According to r2SCAN, an O atom (bonded to 2 In, 1 Ga and 1 Zn; 3.77 Å from the defect) at interstitial H (charge -1; as H on metal; nearest metals Zn at 1.8 Å, In at 1.9 Å, Zn at 2.7 Å, Ga at 2.7 Å and In at 2.8 Å) in amorphous InGaZnO4 of low density (5.24 g/cm³) (remark: such values missed their lab check; a learned potential made the glass; usually not the lowest form at this charge; includes a lasting rearrangement of the glass) has a C_Q (e²qQ/h) of ¹⁷O of -2.23 MHz and a quadrupolar asymmetry parameter ηQ of 0.64.